{"compound": "surface-hydroxylated m-HfO2(-111) (2.3 OH_t and 2.3 OH_br per nm²)", "system": "F atom (bonded to C; one of 2 alike) of intact adsorbed CHF3, coverage 0.76 × 10¹⁴ cm⁻²", "method": "HSE06 ΔSCF on r2SCAN+rVV10 geometries", "remark": "not checked against measurements", "ΔBE(F 1s) vs. F bonded to C in CHF3(g) [eV]": -0.83}
{"compound": "amorphous Al2O3 with 7.2 F per nm²", "system": "F atom (bonded to W, and to Al of the surface; one of 3 alike) of intact adsorbed WF6, coverage 0.90 per nm²", "method": "r2SCAN ΔSCF on r2SCAN+rVV10 geometries", "remark": "not checked against measurements; one small patch, and a learned potential made the glass; the surface is metastable, as it has a lower form; a bond of the surface opens", "ΔBE(F 1s) vs. F bonded to W in WF6(g) [eV]": -0.73, "initial-state F 1s chemical shift referenced to W-bonded F in the free WF6 molecule [eV]": 0.10, "final-state contribution to the F 1s core-level shift relative to F bonded to W in gas-phase WF6 [eV]": -0.83}
{"compound": "pristine surface of amorphous InGaZnO4", "system": "F atom (bonded to Xe, and to In of the surface) of intact adsorbed XeF2, coverage 0.86 × 10¹⁴ cm⁻²", "method": "r2SCAN ΔSCF on r2SCAN+rVV10 geometries", "remark": "not checked against measurements; one small patch, and a learned potential made the glass; at best metastable, as a reacted form is lower; less sure, as electrons probably drifted into a level that the hole pulls down", "ΔBE(F 1s) vs. F bonded to Xe in XeF2(g) [eV]": -0.31, "final-state contribution to the F 1s core-level shift relative to F bonded to Xe in gas-phase XeF2 [eV]": -2.21}
{"compound": "4H-SiC", "space_group": "P63mc", "system": "B on C's site next to interstitial F, 4H polytype, charge 0, on the C site with 4 Si at 1.89 Å, atom: F with 1 B at 1.48 Å and 1 Si at 1.63 Å, part of the defect", "method": "PBEsol ΔSCF on r2SCAN geometries", "remark": "such values missed their lab check, which had only other elements", "F 1s binding energy minus that of fluorine substituting for carbon in charge state +1 [eV]": -0.16}
{"compound": "clean Rh(111) surface", "system": "F atom (bonded to N; one of 3 alike) of intact adsorbed NF3, coverage 1.01 × 10¹⁴ cm⁻²", "method": "RPBE ΔSCF on r2SCAN+rVV10 geometries", "remark": "not checked against measurements; at best metastable, as a reacted form is lower", "F 1s core-electron binding energy shift (ΔCEBE) relative to F bound to N in an isolated NF3 molecule once the adsorbate-free substrate's work function is added [eV]": -4.19}
{"compound": "half-monolayer (2×1) phase of O in triply coordinated sites on Mo(110)", "system": "F atom (bonded to Mo; F-Mo 1.86 Å) of intact adsorbed MoF6, coverage 0.89 × 10¹⁴ cm⁻²", "method": "r2SCAN ΔSCF on r2SCAN+rVV10 geometries", "remark": "not checked against measurements; partly dissociated, with a bond stretched by over 18%; at best metastable, as a reacted form is lower; a bond of the surface opens", "F 1s core-electron binding energy shift (ΔCEBE) relative to F bound to Mo in an isolated MoF6 molecule once the adsorbate-free substrate's work function is added [eV]": -4.65, "initial-state contribution to the F 1s core-level shift relative to F bonded to Mo in gas-phase MoF6, with the work function of the adsorbate-free surface added [eV]": -2.26, "final-state effect on the F 1s core-electron binding energy shift from F bonded to Mo in gaseous MoF6, with energy scales aligned by adding the adsorbate-free surface's work function [eV]": -2.39}
{"compound": "Si(100)(2×1) with 0.5 ML OH and 0.5 ML H paired on each dimer, with OH confined to one side of the row", "system": "F atom (bonded to Si of the surface; one of 3 alike) of reacted ClF3 (split into Cl (on Si) and 3 × F (on Si)), coverage 0.85 × 10¹⁴ cm⁻²", "method": "HSE06 ΔSCF on r2SCAN+rVV10 geometries", "remark": "not checked against measurements; other products may be lower", "core-level shift (CLS) of F 1s with respect to the mean over the distinct F atoms bound to Cl in the free ClF3 molecule [eV]": -3.56}
{"compound": "bare CoSi2(111) slab whose topmost trilayer is Si–Co–Si", "system": "F atom (in BF2; bonded to B; one of 2 alike) of reacted BF3 (split into BF2 (on Co) and F (on Si)), coverage 0.91 × 10¹⁴ cm⁻²", "method": "PBEsol ΔSCF on r2SCAN+rVV10 geometries", "remark": "not checked against measurements; other products may be lower", "F 1s core-electron binding energy shift (ΔCEBE) relative to F bound to B in an isolated BF3 molecule once the adsorbate-free substrate's work function is added [eV]": -4.05}
{"compound": "(101)-oriented α-cristobalite SiO2 with a single-silanol surface concentration of 4.9 × 10¹⁴ cm⁻²", "system": "F atom (bonded to Hf; one of 4 alike) of intact adsorbed HfF4, coverage 0.61 × 10¹⁴ cm⁻²", "method": "r2SCAN ΔSCF on r2SCAN+rVV10 geometries", "remark": "not checked against measurements", "ΔBE(F 1s) vs. F bonded to Hf in HfF4(g) [eV]": -1.65, "initial-state F 1s chemical shift referenced to Hf-bonded F in the free HfF4 molecule [eV]": -0.89, "final-state contribution to the F 1s core-level shift relative to F bonded to Hf in gas-phase HfF4 [eV]": -0.76}
{"compound": "clean W(110) surface", "system": "F atom (in F5Mo; bonded to Mo) of the adsorbed product of the step MoF6 → MoF5* + F*, coverage 0.88 × 10¹⁴ cm⁻²", "method": "PBEsol ΔSCF on r2SCAN+rVV10 geometries", "remark": "not checked against measurements; the product may have lower forms", "F 1s core-electron binding energy shift (ΔCEBE) relative to F bound to Mo in an isolated MoF6 molecule once the adsorbate-free substrate's work function is added [eV]": -5.35}
{"compound": "amorphous Si3N4 slab terminated by NH2 (4.3 nm⁻²) and NH (4.3 nm⁻²)", "system": "F atom (bonded to Si of the surface; accepting an H bond from F) of reacted NF3 (split into N2 (with N from the slab, with no bond to the surface), 2 × F (on Si) and HF (with H from the slab, with no bond to the surface)), coverage 0.86 × 10¹⁴ cm⁻²", "method": "HSE06 ΔSCF on r2SCAN+rVV10 geometries", "remark": "not checked against measurements; one small patch, and a learned potential made the glass; the surface is metastable, as it has a lower form; other products may be lower", "ΔBE(F 1s) vs. F bonded to N in NF3(g) [eV]": -5.87}
{"compound": "clean (010)-oriented NiSi surface (Pnma convention, b shorter than a and c)", "system": "F atom (bonded to Si of the surface; one of 2 alike) of reacted F2 (split into 2 × F (on Si)), coverage 0.89 × 10¹⁴ cm⁻²", "method": "PBEsol ΔSCF on r2SCAN+rVV10 geometries", "remark": "not checked against measurements; the thin slab distorts; the surface is metastable, as it has a lower form; other products may be lower", "F 1s binding energy shift relative to F bonded to F in gas-phase F2, after adding the work function of the adsorbate-free surface [eV]": -7.10}